First-principles data

- Al3Y2As2 (No. 12): DFT (PBEsol) ΔE_f -0.7 eV atom⁻¹
- CrI3, sheet: WC (remark: doubtful: it includes the strain energy of another functional's geometry) ΔE_f -0.6 eV atom⁻¹
- WSiC2 (No. 186): DFT-LDA (remark: doubtful: it includes the strain energy of another functional's geometry) ΔE_f 0.3 eV atom⁻¹
- NiS (Fm-3m): PET-OMat-S (machine-learned potential) ΔE_f -0.2 eV atom⁻¹ [lab value: NiS (α): formation enthalpy = -82 kJ/mol]
- Ti2ZrHfO8 (No. 82): DFT (PBEsol) ΔE_f -3.4 eV atom⁻¹
- OsSr2H6 (No. 225): DFT (PBE) ΔE_f -0.6 eV atom⁻¹
- Al4Ba (No. 139): r2SCAN meta-GGA ΔE_f -0.3 eV atom⁻¹ [lab value: formation enthalpy = -28 kcal/mol (298 K)]
- ZrOTe (No. 198): DFT-LDA ΔE_f -2.2 eV atom⁻¹